Simulation summary

- Pd2Si (space group P-62m), interstitial F, under 1 bar each of HF and H2, if no compound forms: r²SCAN (remark: not checked against measurements) log10 of the solubility in F atoms per host atom (100 °C) -24.4, log10 of the solubility in F atoms per host atom (400 °C) -15.6, log10 of the solubility in F atoms per host atom (800 °C) -11.4
- TaSi2 (space group P6222), interstitial F, under 1 bar of F2, if no compound forms: r2SCAN+rVV10 on rescaled r2SCAN geometries (remark: not checked against measurements) log10 of the solubility in F atoms per host atom (100 °C) -16.3, log10 of the solubility in F atoms per host atom (400 °C) -10.9, log10 of the solubility in F atoms per host atom (800 °C) -8.3
- Ni3Si (space group Pm-3m, No. 221), F at an interstitial site (F(i)), at 1 bar F2, assuming no compound formation: r²SCAN (remark: not checked against measurements) log10 of the solubility in F atoms per host atom (100 °C) -28.0, log10 of the solubility in F atoms per host atom (400 °C) -17.4, log10 of the solubility in F atoms per host atom (800 °C) -12.5
- TiSi2 (space group Cmcm), interstitial F, under 1 bar of F2, if no compound forms: PBEsol on rescaled r2SCAN geometries (remark: not checked against measurements) log10 of the solubility in F atoms per host atom (100 °C) -12.9, log10 of the solubility in F atoms per host atom (400 °C) -9.1, log10 of the solubility in F atoms per host atom (800 °C) -7.2
- Co (space group Fm-3m, No. 225), F–vacancy complex, ferromagnetic host with equilibrated vacancies, in 1 bar HF + 1 bar H2, compound phases excluded: RPBE (remark: not checked against measurements) log10 of the solubility in F atoms per host atom (100 °C) -49.2, log10 of the solubility in F atoms per host atom (400 °C) -28.6, log10 of the solubility in F atoms per host atom (800 °C) -18.9
- Ru2Al3 (space group I4/mmm, No. 139), F at an interstitial site (F(i)), at 1 bar F2, assuming no compound formation: PBEsol on rescaled r2SCAN geometries (remark: not checked against measurements; beyond the dilute limit, so only a formal value) log10 of the solubility in F atoms per host atom (100 °C) -1.4
- Ni3Al (space group Pm-3m), interstitial F, under 1 bar each of HF and H2, if no compound forms: PBEsol on rescaled r2SCAN geometries (remark: not checked against measurements; run without spin, though r2SCAN would give the crystal moments) log10 of the solubility in F atoms per host atom (100 °C) -56.0, log10 of the solubility in F atoms per host atom (400 °C) -33.1, log10 of the solubility in F atoms per host atom (800 °C) -22.4
- W (space group Im-3m, No. 229), F–vacancy complex, equilibrated vacancies, P_HF = P_H2 = 1 bar, provided no compound phase forms: PBEsol on rescaled r2SCAN geometries (remark: not checked against measurements) log10 of the solubility in F atoms per host atom (100 °C) -70.0, log10 of the solubility in F atoms per host atom (400 °C) -40.2, log10 of the solubility in F atoms per host atom (800 °C) -26.3
- Al3Sc (space group Pm-3m), interstitial F, under 1 bar of F2, if no compound forms: r²SCAN (remark: not checked against measurements; beyond the dilute limit, so only a formal value) log10 of the solubility in F atoms per host atom (100 °C) 24.3, log10 of the solubility in F atoms per host atom (400 °C) 11.9, log10 of the solubility in F atoms per host atom (800 °C) 6.3
- CuAl2 (space group I4/mcm, No. 140), F at an interstitial site (F(i)), at 1 bar F2, assuming no compound formation: r²SCAN (remark: not checked against measurements; beyond the dilute limit, so only a formal value) log10 of the solubility in F atoms per host atom (100 °C) 37.9, log10 of the solubility in F atoms per host atom (400 °C) 19.0, log10 of the solubility in F atoms per host atom (800 °C) 10.3
- Rh (space group Fm-3m, No. 225), F–vacancy complex, equilibrated vacancies, P_HF = P_H2 = 1 bar, provided no compound phase forms: PBEsol on rescaled r2SCAN geometries (remark: not checked against measurements) log10 of the solubility in F atoms per host atom (100 °C) -60.6, log10 of the solubility in F atoms per host atom (400 °C) -34.7, log10 of the solubility in F atoms per host atom (800 °C) -22.6
- Ti (space group P63/mmc, No. 194), F–vacancy complex, equilibrated vacancies, P_HF = P_H2 = 1 bar, provided no compound phase forms: r2SCAN+rVV10 on rescaled r2SCAN geometries (remark: not checked against measurements) log10 of the solubility in F atoms per host atom (100 °C) -10.3, log10 of the solubility in F atoms per host atom (400 °C) -7.4, log10 of the solubility in F atoms per host atom (800 °C) -6.0